r2SCAN+rVV10 run on ordered ZnTe0.5Se0.5 (No. 8), neutral Se vacancy defect, Wyckoff position 2a at (0.18, 0, 0.05), Se-rich limit finished: E_form = 3.8 eV